Calculated properties

DFT (r2SCAN) gives orthorhombic Ca3LaPd2 intermetallic (space group Pmc2_1) an ω_p of 1.99 eV, a Fermi-surface rms average of v_F of 2.37 ×10⁵ m/s, a ρ·λ of 31.7 ×10⁻¹⁶ Ω m², an ω_p,min of 1.84 eV, a largest principal plasma frequency of 2.09 eV and a resistivity × MFP along the best axis of 28.0 ×10⁻¹⁶ Ω m². r²SCAN+rVV10 predicts that rhombohedral Pt3GaO8 (platinum gallium oxide) (space group R-3m) has an ε′(633 nm) of 6.0 and an imaginary relative permittivity (2nk) at 633 nm of 0.78. r²SCAN+U gives orthorhombic KMoF6 (potassium molybdenum fluoride) (space group Immm) a minimum molybdenum–fluorine bond distance d_min of 1.88 Å and a minimum potassium–fluorine bond distance d_min of 2.61 Å. r²SCAN with spin–orbit coupling gives monoclinic NH4SCN (space group P2_1/c) an energy separation of the spin-split valence bands of 0.00 meV, a valence-band spin-splitting coefficient α of 0.00 eV Å, a spin splitting of the conduction band of 0.00 meV and a CB spin-splitting coefficient α of 0.00 eV Å.